DFT results

r2SCAN meta-GGA run on Ir3 Rh4 Zn1 [C2/m] finished: electron occupation of the 4d subshell per rhodium atom = 8.2, mean energy of the filled rhodium 4d states measured from the Fermi level = -3.16 eV, electron occupation of the 5d subshell per iridium atom = 7.8, mean energy of the filled iridium 5d states measured from the Fermi level = -3.68 eV, electron occupation of the 3d subshell per zinc atom = 10, mean energy of the filled zinc 3d states measured from the Fermi level = -7.33 eV
r2SCAN+rVV10 run on Br2 Np1 Se2 [C2/m] finished: C44 = 7.4 GPa, C55 = 5.2 GPa, C66 = 16.8 GPa, C15 = -0.3 GPa, C25 = -0.4 GPa, C35 = -1.2 GPa